Compound & Symmetry & Case & Theory & Remark & Result \\
\hline
LiSbTe2 & R-3m & (11-20) surface, 4.3 Å film & HSE06 & - & computed E_gap 1.7 eV \\
BaCuF4 & Cmc21 & (010) surface, 21.4 Å film & r2SCAN & - & work function Φ 5.6 eV \\
ScAlCO & R-3m & - & r2SCAN & - & computed largest gap near E_F 0.616 eV; computed energy of the lowest unoccupied state relative to the highest occupied state 0.616 eV \\
Al₃GaIn₂N₆ & Cm, #8 & Zr(In) (site 1 of 2), sublattice concentration 1/6 & LDA & doubtful: it includes the strain energy of another functional's geometry & energy of substitution -1.9 eV \\
Ge₂S₅SbSc & P3m1, #156 & 2D form, thickness 1 layer & LDA & - & computed E_gap 0.9 eV \\
In5GaSe6 & Cm & - & rVV10 & - & V/N 30 Å^3/atom \\
C₃Nb₄(112̄0) surface & R3m, #160 & 4.7 Å thick layer & PBEsol & - & surface energy 3.3 J m⁻² \\
CsF₆KMg₂ & Fm3̄m, #225 & - & PET-MAD-S 1.6 (machine-learned potential) & - & B_0 68 GPa \\